CsLuC$_2$O$_6$ [C2/c, #15], uniaxially strained by -1% along [100]; DFT-PBE; average electron effective mass 1.01 m_e
vacancy-ordered double perovskite Cs$_2$HfCl$_6$, +3% equibiaxial strain in (110), other strain components zero; DFT-PBEsol (remark: doubtful); average electron effective mass 1.97 m_e